a-In-Ga-O (cation ratio In:Ga = 1:1), O atom (of a hydroxyl; neighbours In at 2.24 Å (which has 6 O), In at 2.28 Å (5 O), In at 2.29 Å (6 O); H at 0.976 Å; 0.98 Å from the defect) at interstitial H (charge -1; as a hydroxyl; nearest metals In at 2.6 Å, In at 2.7 Å, Ga at 2.8 Å, In at 2.8 Å and In at 3.0 Å) by LAK on r2SCAN geometries (remark: such values missed their lab check; a learned potential made the glass; the structure isn't a minimum in HSE06; metals trap two of the electrons, and in HSE06 such forms are almost never as stable as charge +1; includes a lasting rearrangement of the glass) → ¹⁷O quadrupole coupling C_Q (eQV_zz/h) -5.97 MHz, EFG tensor asymmetry 0.15
bare Ru(0001), surface Ru atom (bonded to 9 Ru, and to N of the adsorbate; 0.1 Å above the adsorbate-free surface's top heavy atom) beside reacted SiH2(NHtBu)2 (split into C8H21N2Si (on Ru) and H (on Ru)), coverage 0.63 per nm² by RPBE ΔSCF on r2SCAN+rVV10 geometries (remark: its lab check passed, but had no case like this; other products may be lower) → binding energy Eb of the ruthenium 3d5/2 level with respect to the Fermi energy after calibration to one experimental line 279.81 eV, ΔEB(Ru 3d5/2) relative to the substrate line -0.18 eV
sigma-11 coincidence site lattice boundary on (113) with symmetric tilt about [1-10] in fcc rhodium by r2SCAN + Landauer transport (remark: this method missed its lab check) → areal resistance 0.194 fΩ m², R̄ 31.4 %, ballistic Landauer conductance per unit area 1.618 ×10¹⁵ S/m²
HfO2 (orthorhombic, (100) orientation) on SiO2 (amorphous), O atom (bonded to 2 Hf at 1.93 to 1.95 Å with an angle of 118°; 0.4 Å into the orthorhombic HfO2 from the interface) in a stack by PBEsol ΔSCF on HSE06 geometries (remark: atoms' shifts narrowly missed their lab check; one small model of the interface) → O 1s core-level shift (CLS) from the average BE inside the orthorhombic HfO2 layer -0.70 eV, initial-state part of the O 1s shift (relative to the mean line inside the orthorhombic HfO2) -0.75 eV, final-state (screening) part of the O 1s shift (relative to the mean line inside the orthorhombic HfO2) 0.05 eV
NH3 on the mixed cobalt/silicon-terminated CoSi (100) surface by detailed balance with unit sticking on RPBE//rev-vdW-DF2 (remark: the same calculation in rev-vdW-DF2 missed its lab check on binding energies) → desorption rate constant at 200 °C, log10(k/s⁻¹) 8.6, desorption rate constant at 300 °C, log10(k/s⁻¹) 9.8, desorption rate constant at 400 °C, log10(k/s⁻¹) 10.6
gas-phase electron-impact dissociative ionization TaHCl + e⁻ → Cl⁺ + TaH + 2e⁻ by r2SCAN-D4//ωB97X-D3(BJ) (remark: not checked against measurements; includes a large, rough spin-orbit shift; a ground state's spin is unsure) → 0 K thermochemical limit for the reaction 18.01 eV
c-indium oxide, magnesium–fluorine defect pair (Mg_{In}–F_{O}), charge 0, on the In site with 6 O at 2.18 Å, atom: F with 1 Mg at 2.17 Å, 3 In at 2.23 to 2.40 Å and 3 O at 2.71 to 2.78 Å, part of the defect by r2SCAN meta-GGA → F Bader charge q (ground state) -0.83 e
wurtzite aluminum nitride [P63mc], calcium incorporated on the aluminum sublattice, total magnetic moment 2 μB for q = +1 and 1 μB for q = 0 by DD-r2SCAN (remark: such barriers missed their lab check, and real ones can be far lower) → Marcus-theory energy barrier to hole capture, initial charge 0 0.01 eV
amorphous Si3N4 with 4.3 NH2 and 4.3 NH per nm², RuO4 adsorbed on a full inhibitor layer of acetic acid (bound by AcOH + NH2* → C2H3O2* + NH3; 4.3 per nm²), 1.16 nm² cell, gas at 10 Pa by transition-state theory on HSE06-D3(BJ)//r2SCAN+rVV10 (remark: not checked against measurements; one patch of a glass that a learned potential made; the slab has a lower form; with estimated vibrations) → log10 of the equilibrium fractional coverage of the molecular (non-dissociated) precursor state at 250 °C, ignoring its reactions -5.9
the gas-phase reaction La(NMe2)3 → La(NMe2)2 + NMe2 by r2SCAN-D4//PBE0-D3(BJ) (remark: not checked against measurements) → bond-breaking enthalpy at 298 K 308.7 kJ mol⁻¹
single Se atom on a freestanding 1H-WS2 monolayer with one S vacancy in the top surface by rev-vdW-DF2 on r2SCAN+rVV10 geometries (remark: r2SCAN+rVV10 missed the one such barrier measured; bonds of the sheet break open; the guest pulls one of the sheet's atoms from its place; the atom probably desorbs more easily than it passes; partly strain, at r2SCAN+rVV10's lattice constant) → barrier to pass through the sheet from where it lands (from above) 8.13 eV, barrier to pass through the sheet from where it lands (from below) 4.35 eV
CH2CH adsorbed on Al-terminated γ-TiAl(110) by optB88-vdW//rev-vdW-DF2 (remark: the same calculation in rev-vdW-DF2 missed its lab check) → formation energy referenced to gas-phase CH4 and H2 1.89 eV